DFT results

Rh (fcc) sigma-9 (221)[1-10] symmetric tilt boundary containing Co, substituting for Rh 1.7 Å from the boundary plane, one solute atom per 0.87 nm²; r2SCAN meta-GGA (remark: this method missed its lab check); ΔE_seg (bulk Rh substitutional reference, negative = exothermic segregation): 0.00 eV